DFT results

Calculations on the (001) surface plane of NbAlSb (niobium aluminum antimonide) in P4/nmm with r²SCAN (remark: on (001), nearest to Nb) yield a kinetic barrier to dissociative adsorption of H2 gas with the r2SCAN meta-GGA of 1.29 eV and an E_TS for H2 dissociation in r2SCAN of 1.29 eV. With r²SCAN, we obtain for the (001) surface plane of Mg2RhAgSb2 (magnesium rhodium silver antimonide) in P-4m2 (remark: on (001), next to Ag, Mg and Sb) a kinetic barrier to dissociative adsorption of H2 gas with the r2SCAN meta-GGA of 0.83 eV, a r2SCAN energy of H2 fragments coadsorbed on neighboring sites of 0.40 eV and an E_TS for H2 dissociation in r2SCAN of 0.83 eV. Calculations on HfGeSe(001) surface in P4/nmm with r²SCAN (remark: on (001), next to Hf and Se) yield a kinetic barrier to dissociative adsorption of H2 gas with the r2SCAN meta-GGA of 1.82 eV, an E_TS for H2 dissociation in r2SCAN of 1.82 eV and a r2SCAN energy of H2 fragments coadsorbed on neighboring sites of 1.53 eV. With the study of a molecule's splitting in DFT (r²SCAN, on a path from the gas that only a learned potential relaxed), we obtain for the (100) surface of Sc8InS4 in I4/m (remark: on (100)) a kinetic barrier to dissociative adsorption of H2 gas with the r2SCAN meta-GGA of 0 eV. With r²SCAN, we obtain for ZrTi2GeSi5(010) surface in Cmcm (remark: on (010), next to Ge and Zr) a kinetic barrier to dissociative adsorption of H2 gas with the r2SCAN meta-GGA of 0.86 eV and an E_TS for H2 dissociation in r2SCAN of 0.86 eV. With r²SCAN, we obtain for the (001) surface plane of Ba3Pb2O3 (barium lead oxide) in P4/nmm (remark: on the BaO side of (001), nearest to Ba and O) a kinetic barrier to dissociative adsorption of H2 gas with the r2SCAN meta-GGA of 0.05 eV, a kinetic barrier to dissociation of surface-bound H2 with the r2SCAN meta-GGA of 0.14 eV and an E_TS for H2 dissociation in r2SCAN of 0.05 eV. With r²SCAN, we obtain for BaAcSiO3N(001) surface in Pnma (remark: on (001), next to Ac, Ba and N) a kinetic barrier to dissociative adsorption of H2 gas with the r2SCAN meta-GGA of 0.01 eV, an E_TS for H2 dissociation in r2SCAN of 0.01 eV and a r2SCAN energy of H2 fragments coadsorbed on neighboring sites of -0.43 eV. Calculations on Ta2SbSe2(10-1) surface in P2_1/m with r²SCAN (remark: on (10−1), next to Sb and Ta) yield a kinetic barrier to dissociative adsorption of H2 gas with the r2SCAN meta-GGA of 0.82 eV, a kinetic barrier to dissociation of surface-bound H2 with the r2SCAN meta-GGA of 0.97 eV and an E_TS for H2 dissociation in r2SCAN of 0.82 eV. Calculations on the (100) surface of SrZrO3 in Pnma with r²SCAN (remark: on (100), nearest to O) yield a kinetic barrier to dissociative adsorption of H2 gas with the r2SCAN meta-GGA of 0.13 eV, a kinetic barrier to dissociation of surface-bound H2 with the r2SCAN meta-GGA of 0.25 eV and an E_TS for H2 dissociation in r2SCAN of 0.13 eV. With r²SCAN, we obtain for cubic cobalt monogermanide(110) surface (remark: on the first side of (110), nearest to Co) a kinetic barrier to dissociative adsorption of H2 gas with the r2SCAN meta-GGA of 0.13 eV, a kinetic barrier to dissociation of surface-bound H2 with the r2SCAN meta-GGA of 0.03 eV and a r2SCAN energy of H2 fragments coadsorbed on neighboring sites of -0.16 eV. With r²SCAN, we obtain for the (001) surface plane of W6GaSi (tungsten gallium silicide) in Pmma (remark: on (001), nearest to Ga and Si) a kinetic barrier to dissociative adsorption of H2 gas with the r2SCAN meta-GGA of 0.34 eV and an E_TS for H2 dissociation in r2SCAN of 0.34 eV. Calculations on the (10-10) surface plane of Ga37As34 (gallium arsenide) in P3m1 with r²SCAN (remark: on the Ga6As5 side of (10−10), nearest to Ga) yield a kinetic barrier to dissociative adsorption of H2 gas with the r2SCAN meta-GGA of 0.56 eV, a kinetic barrier to dissociation of surface-bound H2 with the r2SCAN meta-GGA of 0.63 eV and an E_TS for H2 dissociation in r2SCAN of 0.56 eV. Calculations on the (21-2) surface plane of Li4MgO3 (lithium magnesium oxide) in P2/c with r²SCAN (remark: on (21−2), nearest to Li and O) yield a kinetic barrier to dissociative adsorption of H2 gas with the r2SCAN meta-GGA of 0.19 eV, a kinetic barrier to dissociation of surface-bound H2 with the r2SCAN meta-GGA of 0.25 eV and an E_TS for H2 dissociation in r2SCAN of 0.19 eV. Calculations on Sr5CaSi2O10(100) surface in P2_1 with r²SCAN (remark: on (100), with the saddle 0.02 eV below the gas) yield a kinetic barrier to dissociative adsorption of H2 gas with the r2SCAN meta-GGA of 0 eV. With r²SCAN, we obtain for the (11-20) surface of Mg4Pd5Sb4 in R3m (remark: on (11−20), nearest to Pd) a kinetic barrier to dissociative adsorption of H2 gas with the r2SCAN meta-GGA of 0.13 eV, an E_TS for H2 dissociation in r2SCAN of 0.13 eV and a r2SCAN energy of H2 fragments coadsorbed on neighboring sites of -0.09 eV. With r²SCAN, we obtain for LiNiCuZnSb2(001) surface in P4/nmm (remark: on the ZnSb side of (001), next to Sb and Zn) a kinetic barrier to dissociative adsorption of H2 gas with the r2SCAN meta-GGA of 1.05 eV, a r2SCAN energy of H2 fragments coadsorbed on neighboring sites of 0.67 eV and an E_TS for H2 dissociation in r2SCAN of 1.05 eV.